DFT results

HSEsol gives the (100) facet of Mo2Nb6Ta in C2/m (9.7 Å slab) an E_vac − EF of 3.79 eV. hybrid DFT (HSE06) predicts that the (100) facet of ordered Ta0.75Nb0.25P in Imm2 (8.2 Å slab) has a D(E) averaged from about 0.2 eV below to about 0.2 eV above EF of 0.202 states/eV per atom. hybrid DFT (HSE06) gives CoAuS2 in R-3m a calculated band gap of 1.25 eV. PET-OMat-S (machine-learned potential) gives Ni2Cu4Pt in P-1 a ΔHf of -0.05 eV/atom. TM gives the (11-20) facet of ordered Mg0.4Cd0.6S0.2Te0.8 in R3m (4.5 Å slab) an E_vac − E_CBM of 3.15 eV. DFT-PBEsol gives D023 Ag3Mg a ΔHf of -0.18 eV/atom. rVV10 predicts that a 2D sheet of orthorhombic CuGeO3 (1-layer slab) (remark: not the ground state; doubtful: the gap is so narrow that the bands may be inverted) has a harmonic average of the effective mass of holes over crystal directions of 1.438 m_e. HSEsol predicts that the (10-11) surface of Sr4In2Ga in R-3m (4.8 Å film) has a calculated band gap of 0.00 eV. hybrid DFT (HSE06) gives SnHfZn4O8 in P2/m a calculated largest gap near EF of 3.421 eV and a calculated ε(lowest unoccupied) − ε(highest occupied) of 3.421 eV. DFT-PBEsol gives a neutral missing O atom (V_O) (site 2 of 3) in Fe2LaKO6 in P4/mmm (40-site supercell, all Δμ = 0 relative to the elemental phases) (remark: doubtful) an E_f of 1.95 eV. WC predicts that the (100) surface of LaGaAl3 in I4mm (6.4 Å film) has a D(E) averaged from about 0.2 eV below to about 0.2 eV above EF of 0.348 states/eV per atom. r2SCAN+rVV10 gives the (101) surface of Ti4Co5Cu in P4/mmm (8.7 Å film) (remark: doubtful) a D(E) averaged from about 0.2 eV below to about 0.2 eV above EF of 0.551 states/eV per atom, a spin polarization near the Fermi level of 10.33 % and a max. atomic spin moment ms of 1.620 Bohr magnetons.